Within HSE, the (Ga_As + Si_As) complex in zinc-blende gallium arsenide (F-43m, cubic) (charge +1, spin 1, about Cs symmetry, nucleus: As with 4 Ga at 2.45 to 2.48 Å, 3.88 Å from the atom with the most spin, mean of 2 alike) (remark: the ground state is unsure; the isotropic part lacks core polarization; in a test radical the isotropic part was over 25% off the all-electron value) is found to have a ⁷⁵As isotropic hyperfine coupling constant a_iso of 11.3 MHz and a b(⁷⁵As) (anisotropic hf term, A∥ = a + 2b) of 7.57 MHz.